First-principles data

orthorhombic AlAgZr2 (Pmmm, #47); DFT-PBEsol; density of states within about 0.2 eV of the Fermi level 0.896 states/eV per atom; mean Fermi velocity 3.881 10⁵ m/s; shear modulus (Hill average) 43.91 GPa; Young's modulus (Hill average) 116.7 GPa; resistivity times mean free path, ρλ (mean over directions) 9.180 10⁻¹⁶ Ω m²; Poisson's ratio (Hill average) 0.329
SrAuNiZn (R3m); DFT (LDA); density of states within about 0.2 eV of the Fermi level 0.576 states/eV per atom; mean Fermi velocity 4.737 10⁵ m/s
tetragonal InZr2 (I4/mmm, #139); DFT-PBEsol; density of states within about 0.2 eV of the Fermi level 0.977 states/eV per atom; mean Fermi velocity 3.466 10⁵ m/s; shear modulus (Hill average) 36.41 GPa; Young's modulus (Hill average) 97.43 GPa; elastic constant C11 176.5 GPa; elastic constant C12 42.15 GPa
trigonal In2Se (P-3m1, #164); DFT-HSE06; density of states within about 0.2 eV of the Fermi level 0.266 states/eV per atom; mean Fermi velocity 6.777 10⁵ m/s